At the r²SCAN level, monoclinic Y4CoRh5Sn4 (space group Pm) (remark: doubtful: the average over energy may be far from the value at the Fermi level itself, and can even change the other way) shows a DOS within ~0.4 eV of EF of 0.534 states/eV per atom.

At the TASK level, orthorhombic B6NP5 (space group Pmm2) (biaxially strained by +1.5% in the (001) plane) shows a computed band gap Eg of 1.13 eV.